Computed values

According to r²SCAN+rVV10 on rescaled r²SCAN geometries, Cl trapped at a vacancy of N in WN (Pm-3m) (remark: not checked against measurements; the lowest interstitial has a host atom off its site, which may take a high barrier to reach; in the undisturbed crystal it would dissolve less, bind to vacancies much more strongly and perhaps move faster) has a log10 of the vacancy concentration per host atom required to trap 50% of the Cl at 100 °C of -42.0, a log10 of the vacancy concentration per host atom required to trap 50% of the Cl at 400 °C of -23.0 and a log10 of the vacancy concentration per host atom required to trap 50% of the Cl at 800 °C of -14.2.

According to ωB97M-V/SMD//B3LYP-D4, the Si-N bond-breaking reaction in wet etching of silicon nitride by aqueous HF plus H₃O⁺ (cluster model Si(OH)₃-NHSi(NH₂)₃) (explicit solvation by 3 extra waters, 1 molar etchant in preassociated form, associative channel) (remark: this method missed its lab check) has an electronic energy ΔE of the prereaction complex referenced to the free reactants of -120.7 kJ/mol, a ΔE‡_el (separated reactants → TS1, Si-F bond formation) of -97.2 kJ/mol, an electronic energy change from the separated reactants to the first intermediate (adduct) of -122.8 kJ/mol, a TS2 electronic energy (H transfer, vs. free reactants) of -84.0 kJ/mol, an Eel(INT2, adduct) − Eel(separated reactants) of -147.0 kJ/mol and a relative electronic energy of TS3 (Si-N scission, separated reactants set to zero) of -129.5 kJ/mol.

At the RPBE at r²SCAN's lattice level, the nitrogen–nitrogen complex (N_{O}–N_{O}) in monoclinic O₂Zr (P2₁/c, monoclinic) (C1-symmetric defect at the 3-fold O site, q = +1) shows a nitrogen–nitrogen bond distance in the defect centre of 1.354 Å.

At the r²SCAN+rVV10 level, the etch step (*C)2SiF2 + HF(g) + H2O(g) → (*C)SiF3 + *CH + H2O(g) (HF breaking the Si-C back bond, with H2O as the proton's relay; once the site has reacted with 1 HF) on 4H-SiC(0001), with one H on each top Si atom (0.98 nm² cell) (remark: on the hexagonally stacked one of this polytype's two terraces; other bonds change too) shows a d(Si–F) of the new bond in the product of 1.59 Å and a d(C–H) of the new bond in the product of 1.08 Å.

According to r²SCAN+rVV10, the band of the bend of OH bonded to Hf (mixed with the torsion of OH bonded to Si; one mode per cell) at the reacting site before the step O-H* + O-Hf(OH)3* → (O)2Hf(OH)2* + H2O (earlier: HfCl4 binds at O-H and loses Cl as HCl, then H2O replaces the grafted group's Cl with OH, releasing HCl (three times)) on a-SiO₂ surface at a coverage of 4.1 OH/nm² (simulation cell of 1.5 nm²) (remark: not checked against measurements; one small patch, and a learned potential made the glass; less sure, as it couples to atoms that were held) has an absolute IR intensity A per cell (E-field perpendicular to the surface) of 0.1 km/mol.

According to HSE06 hybrid DFT, the silicon–aluminum complex (Si_{Ge}–Al_{Ge}) in rutile GeO₂ (charge 0, spin 1/2, about Cs symmetry, nucleus: O with 1 Si at 1.94 Å, 1 Al at 2.01 Å and 1 Ge at 2.02 Å, with the most spin) has a ¹⁷O isotropic hyperfine coupling constant of -56.7 MHz, an anisotropic part b of the ¹⁷O hyperfine interaction (A∥ = a_iso + 2b) of -122 MHz, a ¹⁷O quadrupolar coupling constant CQ of -11.3 MHz, a quadrupole asymmetry parameter of 0.39, a site spin magnetisation (Voronoi-cell integration) of 0.799 electrons and a site-projected net spin of s character (PAW sphere) of 0.013 electrons.

According to HSE06 hybrid DFT, Ga on Al's site next to interstitial H in α-Al2O3 (R-3c) (in its lowest form at each charge) (remark: not checked against measurements) has an ε(+1/-1) − E_VBM at ΔV/V = -1.5% (hydrostatic) of 5.365 eV, an ε(+1/-1) − E_VBM at ΔV/V = +1.5% (hydrostatic) of 5.319 eV, an ε(+1/-1) − E_VBM at -2% biaxial (001) strain of 5.502 eV, an ε(+1/-1) − E_VBM at +2% biaxial (001) strain of 4.981 eV, a CTL (+1/-1) from the valence band edge at -1% strain, [100] uniaxial loading, most favourable orientation of 5.379 eV and a CTL (+1/-1) from the valence band edge at +1% strain, [100] uniaxial loading, most favourable orientation of 5.294 eV.

According to LAK on r²SCAN geometries, P-4m2 InAlP₂ doped with 1.4×10²¹ cm⁻³ C (12.5% of the Al sites) (ordered-alloy crystal, periodically repeated neutral dopant, fixed undoped r2SCAN cell, mirror-only (m) site, no spin–orbit coupling) (remark: not checked against measurements; another form is close in energy, and other methods may prefer it; the valence band edge is ill-defined) has a calculated mean energy of the third-lowest minority-spin impurity band in the gap (above the valence band edge) of 2.22 eV, a calculated bottom of the third-lowest minority-spin impurity band in the gap (above the valence band edge) of 1.96 eV, a calculated top of the third-lowest minority-spin impurity band in the gap (above the valence band edge) of 2.43 eV, a filling of the third-lowest minority-spin impurity band in the gap of 0.0 %, a share on C of the third-lowest minority-spin impurity band in the gap of 15 % and a share on C's neighbors of the third-lowest minority-spin impurity band in the gap of 27 %.

According to one-shot HSE06 on r²SCAN+rVV10 orbitals and geometries, a free-standing (111) film of 5 cation layers cut from non-polar orthorhombic (Pbcn) HfO2 (indexed on a 4.9 × 5.7 × 5.2 Å cell, at -3% biaxial strain, bare) (remark: not checked against measurements; it may have no barrier to the lower form; only metastable; the k-mesh can miss a band edge) has an ionization energy of the surface with the higher vacuum level of 8.07 eV, an IE (lower-E_vac face) of 7.33 eV, an electron affinity χ on the side with the higher vacuum level of 2.72 eV, a lower-vacuum-level-side electron affinity of 1.98 eV and a calculated bandgap (counting any surface states) of 5.3 eV.

At the HSE06 on r²SCAN geometries level, a Zn atom (bonded to 6 O; 3.93 Å from the defect) at an O vacancy holding one H (charge -1; as H on metal; the missing O was bonded to 3 In and 1 Zn; nearest metals In at 1.8 Å, In at 2.1 Å, Zn at 2.2 Å, In at 2.3 Å and Ga at 3.2 Å) in In-Ga-Zn oxide (amorphous, 2:1:1 metal atomic ratio) (remark: such values missed their lab check; a learned potential made the glass; it may ionize in a larger cell; metals trap two of the electrons, and in HSE06 such forms are almost never as stable as charge +1; the sign means little, as η is near 1) shows a C_Q(⁶⁷Zn) of -13.5 MHz.

According to HSE06 on r²SCAN geometries, α-Ga₂O₃ (R-3c) doped with H on 2.08% of the O sites (1.3×10²¹ cm⁻³) (non-SOC calculation, ordered array of neutral impurities, host at its undoped r2SCAN lattice constants) (remark: not checked against measurements; the Fermi level is uncertain) has an εF − εc of 0.964 eV.

At the HSE06 hybrid DFT level, silicon in an interstitial position (Siᵢ) in ordered GeSe₀.₇₅S₀.₂₅ (P-1, triclinic) (ordered alloy, chemical potentials referenced to the elemental phases) (remark: a lower state may be missing; not checked against measurements) shows a ΔHf (EF = E_VBM + Eg/2) of 2.00 eV, a defect charge state q (EF at midgap) of -2 e, an energy of formation for net charge +4 with the electron chemical potential at the VBM of 0.36 eV, an energy of formation for net charge +2 with the electron chemical potential at the VBM of 0.59 eV, an energy of formation for net charge 0 with the electron chemical potential at the VBM of 2.01 eV and an energy of formation for net charge -2 with the electron chemical potential at the VBM of 3.47 eV.

According to RPBE//rev-vdW-DF2, Ru(acac)2(CO)₂(ads) → Ru(acac)2(CO)(ads) + CO(ads) on Al-precovered Ru(10-15) (5.9 Al/nm²) (1.69 nm² cell, acac: acetylacetonate) has an ETS − EIS, with the adsorbed reactant as initial state of 0.87 eV and an ETS − E(gas-phase reactant) of -0.56 eV.

At the r²SCAN with half a core hole level, an O atom (of a hydroxyl; neighbours Ga at 1.89 Å (which has 4 O), Ga at 1.89 Å (4 O); H at 0.973 Å; 0.97 Å from the defect) at interstitial H (charge +1; as a hydroxyl; nearest metals Ga at 2.4 Å, Ga at 2.4 Å, Ga at 2.8 Å, Ga at 3.0 Å and Ga at 3.1 Å) in amorphous ternary oxide containing gallium and zinc in a mole ratio of 5 to 1 (1 eV broadening applied, energy calibrant: measured ZnO peak) (remark: not checked against measurements; a learned potential made the glass) shows an oxygen K-shell absorption cross-section σ at the spectrum's only peak of 1.68 Mb.

At the DFT (PBEsol) level, randomly placed Mn atoms on Mo sites in Mo (Im-3m) (3.0 per 100 lattice sites, begun with parallel moments) shows an approximate Mo share of the projected DOS at the Fermi level of 92 % and an approximate Mn share of the projected DOS at the Fermi level of 8 %.

According to rev-vdW-DF2, the band of the rock of CH3 bonded to C (mixed with the C-C stretch of CH3 bonded to C; the 3rd highest in wavenumber of 4 such; 4 modes per cell) at the reacting site after the step N-H* + Mo(NtBu)2(NMe2)2 → N-Mo(NtBu)2(NMe2)* + HNMe2 on β-Si3N4(0001) with 6.0 NH2 and 6.0 NH per nm² (1.5 nm² cell) (remark: such values missed their lab check in r2SCAN+rVV10; the product may have lower forms) has an intensity-weighted mean harmonic frequency of 898 cm-1.

At the r2SCAN meta-GGA level, the tellurium–nitrogen complex (Te_{As}–N_{As}) in zinc-blende AsGa (F-43m, cubic) (charge +1, Cs symmetry, local vibrational mode: the 2nd highest of 3) shows a harmonic ¹⁴N → ¹⁵N isotope shift for the defect N atom of -14.1 cm-1.

According to rev-vdW-DF2, the reaction Co(s) + Al(CH3)3(g) → CoAl(s) + 3/4 C(s) + 9/4 CH4(g) (remark: this method missed its lab check, putting depositions too far uphill) has an electronic energy change of the reaction, ΔE of -2.48 eV, a free energy of reaction, ΔGr, at 200 °C and a partial pressure of 1 bar for each gas of -2.77 eV, a free energy of reaction, ΔGr, at 300 °C and a partial pressure of 1 bar for each gas of -2.83 eV and a free energy of reaction, ΔGr, at 400 °C and a partial pressure of 1 bar for each gas of -2.89 eV.

At the transition-state theory on HSE06-D3(BJ)//r²SCAN+rVV10 level, the reaction CH3* + H* → CH2* + H2(g) (elimination from an adsorbed fragment; the group's H leaves with the other site's H, and its C atom bonds to that site) at two bonded surface atoms (In-CH3 and N-H) on otherwise adsorbate-free InN(10-10) surface (surface supercell of 1.61 nm²) (remark: not checked against measurements; other bonds change too) shows a log10(k/s⁻¹) at 400 °C of -14.8, a log10(k/s⁻¹) at 550 °C of -9.5 and a log10(k/s⁻¹) at 700 °C of -5.9.

According to PBEsol (partly with r²SCAN force constants) + T-matrix and Boltzmann transport, Zr on In's site in ZnInGaO4 (R3m) (ordered model, charge +1, no free-carrier scattering, 1e20 defects/cm³) (remark: the same calculation in r2SCAN missed its lab check on dopants that give free carriers; the change in the bonds probably reaches beyond the atoms calculated; the real, disordered material conducts heat much less well) has a mean phonon-defect scattering rate at 3 THz (mass perturbation only) of 9.8 ns⁻¹.

At the HSE06 hybrid DFT level, arsenic in an interstitial position (Asᵢ) in CN₄Si₂ (Aea2, orthorhombic) (each chemical potential set to the energy per atom of the pure element) (remark: a lower state may be missing; not checked against measurements) shows an energy of formation for net charge +3 with the electron chemical potential at the VBM of -0.46 eV and an energy of formation for net charge +2 with the electron chemical potential at the VBM of 0.28 eV.

According to r²SCAN+rVV10, a shorted capacitor of tetragonal (P4mm) BaTiO₃ (001) on SrO-ended SrRuO₃(001) and under Pt(001) (17 cation planes thick, ending in TiO2, cubic perovskite SrRuO3 and fcc Pt strained to fit the film, abrupt single-domain model, polarized away from the top interface, reached by spontaneous reversal from the opposite polarity, at the interface that the polarization points toward) (remark: not checked against measurements) has an areal number density of film Ti to electrode O contacts of 6.4 per nm², a closest Ti(film)···O(electrode) contact of 1.82 Å, an interatomic distance averaged over Ti(film)···O(electrode) contacts of 1.82 Å, an areal number density of film O to electrode Sr contacts of 25.4 per nm², a closest O(film)···Sr(electrode) contact of 2.84 Å and an interatomic distance averaged over O(film)···Sr(electrode) contacts of 2.84 Å.

At the HISS level, interstitial H near the interface of SiO2 on Si(110) (0.3 Å into the Si from interface 1, bonded to 1 Si at charge +1, bonded to 1 Si at charge -1) (remark: one site in one model; a metastable level in HSE06; its rebonding leaves an atom further out short of a bond; the same calculation in HSE06 missed its lab check) shows an ε(0/-1) − E_VBM, Si of 0.91 eV.

According to HSE06 hybrid DFT, substitutional nickel on the boron site (Ni_{B}) in BN (F-43m, cubic) (charge +1, spin 1, about Cs symmetry, nucleus: B with 4 N at 1.55 to 1.56 Å, 2.63 Å from the atom with the most spin, mean of 3 alike) has a ¹¹B nuclear quadrupole coupling eQV_zz/h of 0.49 MHz, a quadrupole asymmetry parameter of 0.13, a site spin magnetisation (Voronoi-cell integration) of 0.005 electrons, a site-projected net spin of s character (PAW sphere) of 0.002 electrons and an atomic p spin population ρp (PAW sphere) of 0.003 electrons.